{"compound": "reduced-density amorphous InGaZnO4 (ρ = 5.53 g cm⁻³)", "system": "In atom (with a share of the trapped electrons; neighbours O at 2.12, 2.18, 2.25 and 2.41 Å; nearest metal In at 2.84 Å; 1.97 Å from the defect) at an O vacancy holding one H (charge -1; as H on metal; the missing O was bonded to 4 In; nearest metals In at 1.9 Å, In at 2.0 Å, In at 2.5 Å, In at 2.7 Å and Ga at 3.6 Å)", "method": "r2SCAN", "remark": "a learned potential made the glass; metals trap two of the electrons, and in HSE06 such forms are almost never as stable as charge +1; includes a lasting rearrangement of the glass", "defect-induced increase in the s-electron population of the atom's sphere": 0.13}